Calculated properties

compound	case	functional	remark	result
gas-phase reaction HfCp(NMe2)3 + NH3 → Hf(NH2)(NMe2)3 + CpH	-	CCSD(T)//PBE0-D3(BJ)	not checked against measurements	reaction enthalpy at 298 K 84.3 kJ/mol
Σ13 (320)[001] symmetric tilt grain boundary in diamond-cubic C	-	DFT (PBEsol)	not checked against measurements	grain boundary energy 3.684 J/m²
polar orthorhombic HfO2 doped with 6.25% Ce (cation-site basis), dopant-ordered by filling adjacent cation planes perpendicular to the Pca2_1 c axis in turn	unstressed, Hf30Ce2O64 simulation cell, uniform polarization switching through a tetragonal intermediate structure	DFT (PBEsol)	not checked against measurements	switching barrier 62.3 meV per formula unit; energy of the reversed state relative to the start, with the dopants left in place 0.0 meV per formula unit; spontaneous polarization (half the charge switched along c) 51.7 μC/cm²
gaseous GeMe3Br	name: bromotrimethylgermane	ωB97M-V without VV10//ωB97X-D3(BJ)	not checked against measurements	mean static electronic polarizability 13.6 Å³